Calculated properties

MnRh3S4 in P-43m, cubic was studied in DFT-r2SCAN (remark: With all its spins parallel, the crystal lies 6.3 meV per spin above this order in r2SCAN, which is far less than in the model. So its spins don't follow the model, and none of these values can be relied on), where its Weiss temperature θW equals -89 K.
Within r2SCAN+U, As3Eu3OTa in Pnma, orthorhombic is found to have a Weiss temperature θW of 2.9 K.
Sr2AlTiS5 in Cmc21 was studied in DFT-r2SCAN, where its Weiss temperature θW equals 8.7 K.
Within DFT-r2SCAN, CoZn2Zr in Cmcm, orthorhombic is found to have a Weiss temperature θW of 186 K and a magnon bandwidth W of 220 meV.